Calculated properties

| crystal | case | method | remark | result |
|---|---|---|---|---|
| GaSb (space group F-43m) doped with Cd to 1.1×10²¹ cm⁻³ (6.25% substitution of Ga) | periodically repeated neutral impurity, at the pure host's r2SCAN+rVV10 lattice constants, SOC not included | r2SCAN meta-GGA | the same calculation in HSE06 missed its lab check | rigid-band blue shift of the absorption edge of the undoped host at the same hole density 0.711 eV; optical mass m$_{opt}$ of the pristine host in the rigid-band approximation (RBA) at equivalent hole doping 0.348 m₀; unscreened free-carrier plasma energy from rigid emptying of the undoped host's valence bands to the same hole concentration 2.09 eV |
| In2O3 (Ia-3) with I on 2.08% of the O sites (9.5×10²⁰ cm⁻³) | periodic array of neutral dopants, at the undoped r2SCAN lattice, no spin-orbit coupling | HSE06 on r2SCAN geometries | this method missed its lab check | Burstein–Moss shift of the undoped host at the same electron concentration in the rigid-band approximation 1.213 eV; m*$_{opt}$ (undoped host, rigid bands, same electron concentration) 0.375 m₀; unscreened free-carrier plasma energy from rigid filling of the undoped host's conduction bands to the same electron concentration 1.87 eV |
| arsenic-doped 2H-MoTe$_2$ (P63/mmc) at a doping level of 2.6×10²⁰ atoms/cm³ (1% Te-site substitution) | layered bulk, neutral dopants in a periodic supercell, undoped r2SCAN+rVV10 lattice parameters, without SOC | TASK on r2SCAN+rVV10 geometries | the same calculation in HSE06 missed its lab check | rigid-band blue shift of the absorption edge of the undoped host at the same hole density 0.056 eV; optical mass m$_{opt}$ of the pristine host in the rigid-band approximation (RBA) at equivalent hole doping 1.09 m₀; unscreened free-carrier plasma energy from rigid emptying of the undoped host's valence bands to the same hole concentration 0.572 eV |
| InAs (F-43m) with Hg on 6.25% of the In sites (1.1×10²¹ cm⁻³) | periodic array of neutral dopants, at the undoped r2SCAN+rVV10 lattice, no spin-orbit coupling | LAK on r2SCAN geometries | the same calculation in HSE06 missed its lab check | rigid-band blue shift of the absorption edge of the undoped host at the same hole density 0.534 eV; optical mass m$_{opt}$ of the pristine host in the rigid-band approximation (RBA) at equivalent hole doping 0.516 m₀; unscreened free-carrier plasma energy from rigid emptying of the undoped host's valence bands to the same hole concentration 1.72 eV |
| Mg-substituted GaSb (F-43m, 1.56% Mg occupancy on the Ga site, 2.7×10²⁰ cm⁻³) | periodically repeated neutral impurity, at the pure host's r2SCAN+rVV10 lattice constants, SOC not included | TASK on r2SCAN geometries | the same calculation in HSE06 missed its lab check | blue shift of the absorption edge 0.313 eV; hole optical effective mass 0.302 m₀; unscreened plasma frequency 1.12 eV |
| Sn-substituted InSb (F-43m, 1.56% Sn occupancy on the In site, 2.3×10²⁰ cm⁻³) | periodically repeated neutral impurity, at the pure host's r2SCAN+rVV10 lattice constants, SOC not included | r2SCAN meta-GGA | the same calculation in HSE06 missed its lab check; the sampled k-points may miss some valleys | blue shift of the absorption edge of the undoped host at the same electron concentration in jellium 0.886 eV; optical mass m$_{opt}$ with the donors replaced by host atoms and jellium at the same free-electron count 0.160 m₀; Drude plasma frequency of the pristine host with the same electron concentration and a uniform compensating background 1.39 eV |
| Hg-substituted InP (F-43m, 3.12% Hg occupancy on the In site, 6.1×10²⁰ cm⁻³) | periodically repeated neutral impurity, at the pure host's r2SCAN+rVV10 lattice constants, SOC not included | TASK on r2SCAN geometries | the same calculation in HSE06 missed its lab check | rigid-band blue shift of the absorption edge of the undoped host at the same hole density 0.329 eV; optical mass m$_{opt}$ of the pristine host in the rigid-band approximation (RBA) at equivalent hole doping 0.497 m₀; unscreened free-carrier plasma energy from rigid emptying of the undoped host's valence bands to the same hole concentration 1.30 eV |
| Br-substituted ZnSe (F-43m, 1.56% Br occupancy on the Se site, 3.4×10²⁰ cm⁻³) | periodic dopants in the neutral charge state, lattice vectors of the r2SCAN-relaxed undoped host, spin-orbit effects omitted | TASK on r2SCAN geometries | the same calculation in HSE06 missed its lab check | Burstein–Moss shift of the undoped host at the same electron concentration in the rigid-band approximation 0.845 eV; m*$_{opt}$ (undoped host, rigid bands, same electron concentration) 0.321 m₀; unscreened free-carrier plasma energy from rigid filling of the undoped host's conduction bands to the same electron concentration 1.22 eV |
| In_Mg-doped MgZnO$_2$ (Pmc21) at 6.25% site fraction, 1.3×10²¹ In/cm³ | ordered alloy, periodic dopants in charge state q = 0, undoped lattice parameters from r2SCAN, w/o SOC | TASK on r2SCAN geometries | the same calculation in HSE06 missed its lab check | Burstein–Moss shift of the undoped host at the same electron concentration in the rigid-band approximation 1.032 eV; m*$_{opt}$ (undoped host, rigid bands, same electron concentration) 0.515 m₀; unscreened free-carrier plasma energy from rigid filling of the undoped host's conduction bands to the same electron concentration 1.88 eV |